Computed values

1. MoO2Cl2 adsorbed on bare Cu(111), coverage 1.14 per nm², intact: r2SCAN+rVV10 (remark: partly dissociated, with a bond stretched by over 18%; at best metastable, as a reacted form is lower in r2SCAN+rVV10) shortest bond from adsorbate Mo to surface Cu 2.46 Å, shortest bond from adsorbate Cl to surface Cu 2.35 Å, shortest bond from adsorbate O to surface Cu 2.09 Å, largest change in Mo-Cl bond length on adsorption 0.554 Å, largest change in Mo-O bond length on adsorption 0.104 Å
2. interstitial N in a stack of orthorhombic Hf0.5Zr0.5O2 between TiN(111) electrodes with 5.6 more O per nm², d = 1.5 Å from the electrode's outermost plane, interface 1, 6.3×10¹³ cm^-2: hybrid DFT (HSE06) (remark: one site in one model; the defect moves or rebonds away from this site; run without spin; not checked against measurements) formation energy at the electrode's Fermi level (against N2 molecules) -2.90 eV
3. the reaction RuCl(CO)3* → Ru(CO)3* + Cl* on Ru/Si-terminated CsCl-type RuSi(110): RPBE//rev-vdW-DF2 activation barrier from the adsorbed reactant 0.37 eV
4. gas-phase oxidative addition CuCp + H2 → CuH2Cp: PW6B95-D3(BJ)//ωB97X-D3(BJ) (remark: the same calculation in ωB97M-V missed its lab check on transition metals' reaction enthalpies; a species has a lower, rearranged form; a species is a high-lying triplet, not what would really form) reaction enthalpy at 298 K 211.3 kJ/mol
5. zinc blende Al0.67Sc0.33N with Y on 2.08% of the cation sites, stress-free, one quasi-random Al31Sc16YN48 cell: r2SCAN+rVV10 volume per cation site 23.53 Å³
6. low-density amorphous structure of InGaZnO$_{4}$ at 5.53 grams per cubic centimetre, Zn atom (bonded to 4 O at 1.92 to 2.19 Å), pristine structure from quench run 8: DFT (r2SCAN) (remark: such values missed their lab check; a learned potential made the glass) quadrupole coupling C_Q of ⁶⁷Zn 45.2 MHz, field-gradient asymmetry η 0.46
7. a-SiO$_{2}$ on (-201)-oriented β-Ga$_{2}$O$_{3}$, mean line of the regular Ga atoms inside the β-Ga2O3 in a stack: HSE06 ΔSCF (remark: one small model of the interface) difference of the Ga 2p binding energy from that of gaseous GaCl3 (the solid's counted from the valence band maximum of β-Ga2O3, and the gas's from the vacuum level) -11.43 eV
8. 1L-In$_{2}$S$_{3}$ (α-In$_{2}$Se$_{3}$ type), subjected to +1% biaxial strain, after structural optimization of a polar input geometry, tetracoordinate metal beneath hexacoordinate metal: DFT (PBEsol) (remark: not checked against measurements) valence band maximum relative to the vacuum above -7.065 eV, conduction band minimum relative to the vacuum above -5.926 eV
9. clean Ru(0001), band of the antisymmetric Mo-O stretch of O bonded to Mo and Ru (one mode per cell) at the reacting site after the step MoO2Cl2 → MoO2Cl* + Cl*, supercell cross-section 1.0 nm²: rev-vdW-DF2 (remark: the product may have lower forms) mean length of the stretching bonds 1.789 Å
10. h-BN-like bulk AlN (layers kept flat) with 33.3 cat.% Sc overall and alternating Sc-containing and Sc-free basal planes, no applied stress or strain, modeled with an Al$_{32}$Sc$_{16}$N$_{48}$ cell: DFT (LDA) (remark: not checked against measurements) energy relative to the wurtzite phase 55.2 meV per formula unit
11. oxygen vacancy in amorphous In–Zn–O (In:Zn = 1:5), average over sites: DD-PBE0 (remark: a learned potential made the glass; not checked against measurements) lowest single-hop barrier (charge +2, the vacancy moves) 0.65 eV
12. decomposition step of surface-bound cyclic CH$_{2}$CH$_{2}$CH$_{2}$CH$_{2}$CH$_{2}$ to cyclic CH$_{2}$CH$_{2}$CH$_{2}$CH$_{2}$CH plus adsorbed H on Al/Ni-terminated NiAl(110): optB88-vdW//rev-vdW-DF2 (remark: the same calculation in rev-vdW-DF2 missed its lab check) activation barrier from the adsorbed reactant 1.40 eV, energy of the transition state relative to the gas-phase reactant 0.93 eV
13. clean Ir(111), C atom (bonded to 3 H and Al, and to Ir of the surface) of intact adsorbed AlMe2(OiPr), coverage = 0.98/nm2: PBEsol ΔSCF on r2SCAN+rVV10 geometries (remark: its lab check passed, but had no case like this; partly dissociated, with a bond stretched by over 18%) core-level C 1s binding energy (from the Fermi level, calibrated to one measured line) 283.70 eV
14. wurtzite-phase AlN (0001) layer between two grounded Ta-terminated TaC (111) contacts, thickness 8 cation planes, B1-TaC strained in plane to the ferroelectric, atomically sharp interfaces, monodomain: r2SCAN+rVV10 (remark: not checked against measurements) out-of-plane electric field in the film (negative if it opposes the polarization) -5.0 MV/cm
15. reaction Sc(Me-amd)3(g) + 3 Al(CH3CH(CH2)CH3)3(g) → Al3Sc(s) + 9/2 CH3CH(CH3)CH3(g) + 9/2 CH3C(CH2)CH3(g) + 3 CH3CHNCH3(g) + 3 HCN(g) + 3/2 H2(g), Me-amd: N,N'-dimethylacetamidinate: RPBE//rev-vdW-DF2 (remark: this method missed its lab check, putting depositions too far uphill) electronic reaction energy 4.63 eV, reaction free energy with each gas at 1 bar (200 °C) -5.17 eV, reaction free energy with each gas at 1 bar (300 °C) -7.00 eV, reaction free energy with each gas at 1 bar (400 °C) -8.82 eV
16. bulk SiGe (F-43m) in which 1.56% of the silicon sites are occupied by boron (impurity density 3.7×10²⁰ cm⁻³), neutral dopants arranged periodically in an ordered alloy, fixed undoped r2SCAN cell, without spin-orbit interaction: LAK on r2SCAN geometries (remark: not checked against measurements) dopant scattering potential for holes (rms matrix element times cell volume, between states 0.49 Å⁻¹ apart and 0.26 eV from the band edge) 22 eV Å³
17. aqueous [Cu(C3H3O4)(H2O)2], distorted T-shaped, singlet, ligand bound by 1 carboxyl O, protonated at carboxyl O; ligand, in any protonation state: malonate: ωB97M-V/SMD//B3LYP-D4 with no outer waters Wiberg bond order from Cu to the ligand's carboxyl O 0.22, lowest Wiberg bond order from Cu to water 0.06, highest Wiberg bond order from Cu to water 0.17
18. BP (F-43m), 90° Shockley partial, Burgers vector 1/6⟨112⟩, line along ⟨110⟩, glide plane (111), core structure: glide set, with the single-period reconstruction, dipole array with cores 16 Å apart: dielectric-dependent r2SCAN hybrid on r2SCAN geometries (remark: the same calculation in r2SCAN missed its lab check; the cell has little or no gap, so it may not be converged; an electronic state is unsure) core energy above that of the lowest structure in r2SCAN (mean of the B and P cores) 0.118 eV/Å
19. fluorinated anatase TiO2(001), with 4.7 terminal F per nm², etch step *TiF + *O + HF(g) + H2O(g) → *TiF-F + *O-H + H2O(g) (HF splitting its H-F bond over TiF and O, with H2O as the proton's relay), 1.28 nm^2 surface supercell: rev-vdW-DF2//r2SCAN+rVV10 (remark: not checked against measurements) reaction energy (from the separated reactants to the separated products) -0.82 eV, reaction energy (from the separated reactants to the adsorbed products, before desorption) -1.50 eV, desorption energy of the gaseous product 0.68 eV
20. third transition state in the aqueous cleavage of the B-N bond of B(OH)2-NHB(NH2)2 (a cluster model of boron nitride) by H3PO4, 3 further explicit waters, etchant at 1 mol/L, associative path; at this point: B-N breaks: ωB97M-V/SMD//B3LYP-D4 B-N Wiberg bond order (bond to the leaving group) 0.30, intrinsic atomic orbital charge on the central B 0.89 e, intrinsic atomic orbital charge on the leaving N -0.78 e
21. gaseous Ta(NEtMe)⁺, quartet, rearranged, cation of: (ethylmethylamido)tantalum: r2SCAN-D4//ωB97X-D3(BJ) (remark: the doublet is spin-contaminated, so the true gap may differ much; a ground state's spin is unsure) electronic energy of the doublet relative to the quartet 0.21 eV
22. gaseous SeCl(OMe), name: chloro(methoxo)selenium: ωB97M-V//ωB97X-D3(BJ) Se 4p share of the orbital emptied by vertical ionization 76 %, Cl 3p share of the orbital emptied by vertical ionization 16 %, O 2p share of the orbital emptied by vertical ionization 6 %, root-mean-square radius of the orbital emptied by vertical ionization 1.6 Å
23. Si, Te–vacancy defect pair (Te$_\text{Si}$–V$_\text{Si}$), N↑ − N↓ equivalent to 1 μB at q = +1 and 2 μB at q = 0: DFT (r2SCAN) (remark: the spin is unsure; the carrier changes its orbital on the way; such barriers missed their lab check, and real ones can be far lower) Marcus capture barrier (electron capture at charge +1) 0.18 eV, Marcus capture barrier (hole capture at charge 0) 0.02 eV
24. a-InGaZnO (In:Ga:Zn = 3:2:1), O atom (neighbours Ga at 1.97 Å (which has 5 O), Zn at 2.01 Å (4 O), In at 2.06 Å (5 O), In at 2.27 Å (6 O); 3.12 Å from the defect) at interstitial H (charge -1; as H on metal; nearest metals Ga at 1.8 Å, In at 2.0 Å, Zn at 2.4 Å, In at 2.5 Å and Ga at 2.8 Å): DFT (r2SCAN) (remark: such values missed their lab check; a learned potential made the glass; usually not the lowest form at this charge; includes a lasting rearrangement of the glass) quadrupole coupling C_Q of ¹⁷O -2.86 MHz, field-gradient asymmetry η 0.74
25. antipolar orthorhombic (Pbca) ZrO2 with Gd on 6.25% of the cation sites and compensating vacancies on 1.56% of the O sites, clamped to the polar phase's (001) plane at -1% biaxial strain, in its own lowest orientation, one quasi-random Zr30Gd2O63 cell: r2SCAN+rVV10 mean Bader charge of Gd 2.19 e, mean Bader charge of Zr 2.69 e, mean Bader charge of O -1.35 e
26. a-InGaZnO (In:Ga:Zn = 1:1:2), Zn atom (bonded to 4 O; 3.30 Å from the defect) at interstitial H (charge -1; as H on metal; nearest metals Ga at 1.6 Å, Zn at 2.1 Å, Zn at 3.0 Å, In at 3.2 Å and Zn at 3.3 Å): LAK on r2SCAN geometries (remark: such values missed their lab check; a learned potential made the glass; usually not the lowest form at this charge; includes a lasting rearrangement of the glass) quadrupole coupling C_Q of ⁶⁷Zn 13.2 MHz
27. reaction CF$_{3}$Cl(g) + e⁻ → CF$_{3}$⁺(g) + Cl⁻(g) + e⁻: CCSD(T)//ωB97X-D3(BJ) (remark: not checked against measurements) thermochemical threshold energy at 0 K 9.19 eV
28. perovskite SrTiO3 with 4 Ba for Sr in 8 formula units, one quasi-random cell, (110) film at +2% biaxial strain, space group Cc, pseudocubic axes a ≤ b: r2SCAN+rVV10 (remark: not checked against measurements; for one orientation of the dopants) lattice constant a 3.970 Å, lattice constant b 3.970 Å, lattice constant c 4.029 Å, volume per formula unit 63.48 Å³, mean bond angle at the anions that join octahedra 171.6 degrees, largest deviation of a cell angle from 90° 1.7 degrees
29. a-Al$_{2}$O$_{3}$ (7.2 OH/nm²), reaction [C8H17S]* + MoO2Cl2 → Cl* + [C8H17S]MoO2Cl at a full inhibitor layer of 1-octanethiol (bound by OctSH + OH* → C8H17S* + H2O; 4.5 per nm²), less one molecule per cell,, simulation cell cross-section 1.11 nm²: r2SCAN+rVV10 (remark: not checked against measurements; from a constrained structure, not a true saddle; one patch of a glass that a learned potential made; the slab has a lower form; the true top may be higher) transition-state energy (relative to the separated reactants) -0.53 eV, activation barrier (from the adsorbed state) 0.44 eV
30. elementary step CCHC(C)O* + O* → CCC(C)O* + OH* on Mo(110): optB88-vdW//rev-vdW-DF2 (remark: not checked against measurements) reaction energy (each species adsorbed separately) 1.25 eV
31. tetragonal (P42/nmc) Hf$_{0.5}$Zr$_{0.5}$O$_{2}$:Ga with Ga at a cation-site fraction of 6.25% and compensating V_O at an O-site fraction of 1.56%, Hf$_{15}$Zr$_{15}$Ga$_{2}$O$_{63}$ SQS supercell, one configuration, matched to the polar phase's (001) plane at -1% biaxial strain, own lowest-energy orientation: DFT (PBEsol) (remark: not checked against measurements) mean optical permittivity 5.30
32. 3-atom Ta cluster on θ-TaN(0001) with a full layer of NH in the sites of the next N, lowest-energy structure found, surface reactions included: DFT (PBEsol) (remark: it reacts with the surface, and a lower structure may well be missing; an idealized termination) shortest Ta-Ta distance within the cluster 2.79 Å, shortest distance to a surface H atom 1.82 Å, net Bader charge on the cluster 5.61 e, net Hirshfeld spin moment on the cluster 0.5 μB, adhesion energy against the free cluster frozen in this shape (positive if bound) 18.17 eV